Be₂InGa₃Sn₂As₈ in #81; DD-r2SCANH with spin-orbit coupling; theoretical band gap: 1.26 eV
copper gold oxide CuAuO₂ in #14, temperature: 600, bands: hse06, carriers: holes, doping: 19; strained cells' stresses (r2SCAN+U); longitudinal modulus, as AMSET was given it: 105 GPa
ZrTaNbON₄ in #36; SCAN; theoretical band gap: 1.62 eV
NaAlTi7O16 in Pmm2, (011) surface; r²SCAN (remark: perhaps lowered by a distortion); surface energy: 0.52 J/m²